At the PW91 level, a neutral H interstitial (H_i) in MgZnO2 (R-3m, no. 166) (28-atom cell, from the pure elements) shows a ΔE_f of 2.70 eV.
According to r²SCAN+rVV10, the (10-10) surface of wurtzite InAs (P63mc) (11.2 Å film) has an ionisation energy of 5.12 eV. In the lab, InAs (F-43m) shows an ionisation energy of 5.31 eV (photothreshold).
According to DFT (PBE), a (11-20)-oriented surface of strontium digermanide (SrGe2) (P-3m1, no. 164) (8.4 Å film) has a computed bandgap energy of 0.00 eV.
According to MS2, a neutral Al-on-Y antisite in YAlSi (Cmcm) (36-atom cell) has a DOS within ~0.4 eV of E_F of 0.326 states/eV per atom.
According to DFT (r2SCAN), a (10-10)-oriented surface of NiAs-type vanadium phosphide (P63/mmc, no. 194) (10.7 Å film) (remark: doubtful: it includes the strain energy of another functional's geometry) has a surface energy per unit area of 1.72 J/m2.
According to DFT (PBEsol), Y2ScGaAlN5 (Cm) has a mean nearest-neighbour (NN) distance of yttrium for a coordination number of 6 of 2.356 Å and a mean nearest-neighbour (NN) distance of scandium for a coordination number of 6 of 2.262 Å.
At the PET-OMAD-S (machine-learned potential) level, vacancy-ordered double perovskite cesium tellurium bromide (Fm-3m, no. 225) shows an E_form of -1.23 eV atom⁻¹.
At the DFT (PBEsol) level, O substituting for N (O_N) (next to 5 Hf and 1 Zr) in HfZrN2 (P4/nmm, no. 129) (1 in 16) shows a lattice parameter a of 3.201 Å, a unit-cell parameter c of 9.053 Å, an average bond length at the dopant site (6 nearest neighbors) of 2.343 Å and a ΔV_atom/V_atom of 0.163 %.
At the DFT (r2SCAN) level, a (010)-oriented surface of alpha-lead fluoride (9.6 Å film) shows a CBM depth below vacuum of 1.66 eV.
According to DFT (PBE), In6Al2As5PSb2 (Imm2) has an E_form of -0.25 eV atom⁻¹.
At the DFT (r2SCAN) level, Pd12Zr2GeSi3 (P-6, no. 174) shows a DOS within ~0.4 eV of E_F of 0.342 states/eV per atom.
According to DFT (PBE), a (11-20)-oriented surface of InTiAs2 (P3m1, no. 156) (8.4 Å film) has a magnetic moment per atom of 0.06 μB per atom.